| compound | system | method | remark | core-level W 4f7/2 binding energy (from the Fermi level, calibrated to one measured line) [eV] | core-level W 4f7/2 binding-energy shift (relative to the substrate's own line) [eV] | initial-state part of the W 4f7/2 shift (relative to the substrate's own line) [eV] | final-state (screening) part of the W 4f7/2 shift (relative to the substrate's own line) [eV] |
|---|---|---|---|---|---|---|---|
| bare W(110) | surface W atom (bonded to H and 10 W; level with the adsorbate-free surface's top heavy atom; one of 2 alike) beside reacted HexSH (split into C6H13S (on W) and H (on W)), coverage 0.88 per nm² | r2SCAN ΔSCF on r2SCAN+rVV10 geometries | its lab check passed, but had no case like this; other products may be lower | 31.20 | -0.20 | -0.06 | -0.14 |